{"compound": "Co6WNb", "space_group": "P-6m2", "system": "ε_biax = +2.4% in the (0001) plane", "method": "PBEsol", "(0001) out-of-plane strain [%]": -1.478}
{"compound": "BAs", "space_group": "P63/mmc", "system": "-1% biaxial strain in the (0001) plane", "method": "r²SCAN+rVV10", "(0001) out-of-plane strain [%]": -0.072}
{"compound": "α-quartz silica", "system": "ε_biax = +1% in the (0001) plane", "method": "PBE", "(0001) out-of-plane strain [%]": -0.218}
{"compound": "Ni4GeSi3", "space_group": "R3", "system": "-1.5% biaxial strain in the (0001) plane", "method": "PBEsol", "(0001) out-of-plane strain [%]": 1.687}
{"compound": "Ta5W2C7", "space_group": "R-3m", "system": "+0.75% biaxial strain in the (0001) plane", "method": "r2SCAN", "(0001) out-of-plane strain [%]": -0.582}
{"compound": "TaWNi6", "space_group": "P-6m2", "system": "-0.8% biaxial strain in the (0001) plane", "method": "r2SCAN", "(0001) out-of-plane strain [%]": 0.567}
{"compound": "2H-molybdenum ditelluride", "system": "ε_biax = +2% in the (0001) plane", "method": "rev-vdW-DF2", "(0001) out-of-plane strain [%]": -1.037}
{"compound": "yttrium scandate", "space_group": "P63/mmc", "system": "ε_biax = -1.5% in the (0001) plane", "method": "PBE", "(0001) out-of-plane strain [%]": 1.393}
{"compound": "15R-silicon carbide", "space_group": "R3m", "system": "ε_biax = -0.5% in the (0001) plane", "method": "r2SCAN", "(0001) out-of-plane strain [%]": 0.089}
{"compound": "NiAs-type nickel(II) sulfide", "system": "ε_biax = -1% in the (0001) plane", "method": "PBEsol", "(0001) out-of-plane strain [%]": 1.007}
{"compound": "Sc4YN5", "space_group": "R-3m", "system": "ε_biax = -1.5% in the (0001) plane", "method": "PBEsol", "(0001) out-of-plane strain [%]": 0.714}
{"compound": "NiCo3Si8", "space_group": "R-3m", "system": "ε_biax = -2% in the (0001) plane", "method": "PBEsol", "(0001) out-of-plane strain [%]": 1.613}